{"compound": "N2 Nb1 V1", "space_group": "P-6m2, hexagonal", "system": "(11-20) slab, 7.1 Å thin film", "method": "DFT-PBEsol", "E_vac − E_F [eV]": 4.0}
{"compound": "H1 In1 O2", "space_group": "Pmn2_1, orthorhombic", "system": "(100) slab, 5.0 Å thin film", "method": "PW91", "valence band maximum below the vacuum level [eV]": 5.9}
{"compound": "Ge1 P6 Si5", "system": "2D sheet", "method": "DFT-PBEsol", "remark": "doubtful: the result may have an error that comes from the set-up or the analysis", "valence band maximum below the vacuum level [eV]": 5.8}
{"compound": "beta-SiC", "system": "neutral silicon-on-carbon antisite defect (Si_C), 54-atom supercell", "method": "DFT (LDA)", "average outward relaxation of the first-neighbor shell around the defect [Å]": 0.241, "maximum displacement of a host atom from its unrelaxed position [Å]": 0.241}
{"compound": "Ir1 O4 Ti1", "space_group": "Cmmm, orthorhombic", "method": "MACE-MPA-0 (machine-learned potential)", "V/N [Å³ per atom]": 11}
{"compound": "Pb3 S3 Se1 Sn3 Te2", "space_group": "Cm, monoclinic", "method": "SevenNet-0 (machine-learned potential)", "S-wave velocity of the polycrystalline material [km/s]": 1.243, "Θ_D (elastic) [K]": 134.9}
{"compound": "As1 Br1 Zr1", "space_group": "P3m1, trigonal", "method": "PBE+D3(BJ)", "formation energy per atom [eV atom⁻¹]": -1.0}
{"compound": "orthorhombic InS", "space_group": "Pnnm", "system": "(010) surface, 10.7 Å film", "method": "PW91", "computed bandgap [eV]": 0.0, "observed": "bulk InS (β, orthorhombic, Pnnm): band gap = 2.07 eV (indirect)"}
{"compound": "1T-SnSe2", "space_group": "P-3m1, trigonal", "system": "2D sheet, layer number N = 1", "method": "PBE+rVV10L", "valence band maximum below the vacuum level [eV]": 6.0}
{"compound": "GeSi2N4", "space_group": "Pm", "method": "GFN1-xTB (tight binding)", "V/N [Å³ per atom]": 12}
{"compound": "B4N3P", "space_group": "P3m1", "system": "(11-20) surface, 4.0 Å film", "method": "PET-MAD-S 1.6 (machine-learned potential)", "γ_surf [J/m²]": 1.0}
{"compound": "Ba6 Ge1 O10 Si1", "space_group": "I-42m, tetragonal", "method": "vdW-DF", "electron effective mass [m0]": 0.60}